First-principles data

Mg5Se3Te2 in Imm2 | HSE06 | volume per atom 29.1 Å³/atom